monoclinic Cd₂Pt₂VCr (Cm, No. 8)
functional: GGA-PBE
average V-site bond length (10 nearest neighbors): 2.943 Å

W3VSi8 (C2/m)
functional: GGA-PBEsol
average V-site bond length (10 nearest neighbors): 2.580 Å